DFT results

Q: What does LAK give for Ge1 O2 Zn1 (P4mm)?
A: The electron band mass is 0.61 m_0.

Task: estimate the DFT-PBE result for Mg1 O6 Sn2 Zn1 (Cm).
Answer: electron band mass 0.25 m_0

Q: What does DFT (LDA) give for ordered GaSe0.25S0.75 (P3m1) (+1.5% biaxial strain parallel to (0001))?
A: The electron band mass is 0.14 m_0.

Q: What does DFT-PBE give for LiBiO2 (R-3m)?
A: The electron band mass is 0.38 m_0.

Q: What does DFT-PBEsol give for α-quartz silicon(IV) oxide (P3_221) (+1.5% biaxial strain parallel to (11-20), zero out-of-plane strain)?
A: The electron band mass is 0.51 m_0.
Experimentally, SiO2 (amorphous) has an electron mass of 0.5 m_e (film, tunnelling effective mass, thermally grown thin oxide, Fowler-Nordheim tunnelling).

Task: estimate the RPBE+D3 result for cubic caesium lead fluoride.
Answer: electron band mass 0.42 m_0

Q: What does DFT (LDA) give for an atomically thin sheet of Sb2 Se2 Te1 (strained +1.6% along both in-plane axes)?
A: The electron band mass is 0.10 m_0.

Task: estimate the LAK result for an atomically thin sheet of ordered Mo0.25W0.75S2.
Answer: electron band mass 0.35 m_0

Q: What does WC give for Ca1 Li1 Sb1 (P4/nmm) (remark: doubtful)?
A: The electron band mass is 0.18 m_0.

Q: What does DFT-PBEsol give for Ba1 Br1 N1 Sr1 (R3m)?
A: The electron band mass is 0.57 m_0.

Task: estimate the DFT-PBE result for ScAlO3 (scandium orthoaluminate) (R32).
Answer: electron band mass 1.87 m_0

Q: What does DFT-PBEsol give for La5 O9 Y1 (Cm) (-1.2% biaxial strain parallel to (010))?
A: The electron band mass is 1.35 m_0.